Computed values

| crystal | space group | system | functional | wavenumber below which modes carry 50% of the heat in a polycrystal with 100 nm grains [cm-1] | wavenumber below which modes carry 90% of the heat in a polycrystal with 100 nm grains [cm-1] |
|---|---|---|---|---|---|
| GaPdTeO6 | C2/c | 600 K | r2SCAN meta-GGA | 91 | 225 |
| Ca3GeN3 | R-3 | at 600 K | r2SCAN meta-GGA | 82 | 209 |
| Ba3Fe2O6 | I4/mmm | at 600 K | r²SCAN+U | 66 | 323 |
| MgHgZn2S4 | I-42m | at 300 K | r2SCAN meta-GGA | 72 | 135 |
| Ni3TeO6 (nickel orthotellurate) | R3 | 600 K | r²SCAN+U | 95 | 183 |
| AlPoBr | P21/c | at 300 K | r²SCAN+rVV10 | 30 | 258 |
| TbTlP2Se6 | P21 | 300 K | r²SCAN+rVV10 | 24 | 67 |
| FeZnP2O7 | P-1 | 300 K | r²SCAN+U | 84 | 284 |
| SnPtS4 | C2/m | 600 K | r²SCAN+rVV10 | 81 | 137 |
| VMnLiF6 | P42nm | 300 K | r²SCAN+U | 70 | 213 |
| InTe (indium monotelluride) | R-3m | 600 K | r²SCAN+rVV10 | 35 | 63 |
| Li4FeN2 (lithium nitridoferrate(II)) | P-1 | 300 K | r2SCAN meta-GGA | 78 | 211 |
| RbGdSe2 | R-3m | at 300 K | r²SCAN+rVV10 | 59 | 130 |
| V8N | P42/mnm | 300 K | r2SCAN meta-GGA | 158 | 239 |
| Ca4SeS3 | P2/c | at 600 K | r2SCAN meta-GGA | 86 | 187 |
| wurtzite-derived Mg2SbN3 | - | 600 K | r2SCAN meta-GGA | 104 | 277 |
| Ba2Co(BO3)2 | C2/m | at 300 K | r²SCAN+U | 67 | 242 |
| ZnBa3Sb2O9 | P63/mmc | 300 K | r2SCAN meta-GGA | 81 | 361 |
| PdZnTeO6 | P-31c | 300 K | r2SCAN meta-GGA | 94 | 253 |
| perovskite lutetium chromite | - | 600 K | r²SCAN+U | 72 | 317 |
| alpha-yttrium sulfide fluoride | P4/nmm | 600 K | r2SCAN meta-GGA | 105 | 255 |
| CuPtO2 | Pmna | at 600 K | r2SCAN meta-GGA | 81 | 190 |
| Nb3O7F | Cm | 600 K | r2SCAN meta-GGA | 136 | 813 |
| ordered GaSb0.5P0.5 | I-42d | 300 K | r2SCAN meta-GGA | 66 | 159 |
| GeSe | R-3m | at 600 K | r²SCAN+rVV10 | 57 | 108 |
| MnCo3MgO8 | C2 | 300 K | r²SCAN+U | 154 | 334 |
| InCuBaF7 | C2/c | 300 K | r2SCAN meta-GGA | 47 | 187 |
| LiCs2AsO4 | Cmc21 | 300 K | r2SCAN meta-GGA | 35 | 132 |
| SmScO3 (samarium scandate) | Pnma | 600 K | r2SCAN meta-GGA | 67 | 334 |
| AlAsTe | Pca21 | 300 K | r2SCAN meta-GGA | 70 | 108 |
| HfCrCuS4 | Cm | 600 K | r2SCAN meta-GGA | 43 | 140 |
| TbNbO4 | C2/c | at 300 K | r2SCAN meta-GGA | 86 | 363 |